First-principles data

- francium thallium fluoride FrTl2F7 [Cmmm]: DFT-r2SCAN electron mass (along a) 0.35 m_e, electron mass (along c) 0.41 m_e, electron mass (along b) 0.47 m_e